Simulation summary

## PdAu5Cu8 (Cmmm)
r2SCAN results
remark: doubtful: the cell and its end members may not have kept one structure
mixing enthalpy with respect to I4/mmm Au3Cu4 and I4/mmm Pd3Cu4: -6.341 meV atom⁻¹

## orthorhombic Cu8AuPd5 (Amm2, No. 38)
LDA results
remark: doubtful: it includes the strain energy of another functional's geometry
mixing enthalpy with respect to I4/mmm Au3Cu4 and I4/mmm Pd3Cu4: -11.13 meV atom⁻¹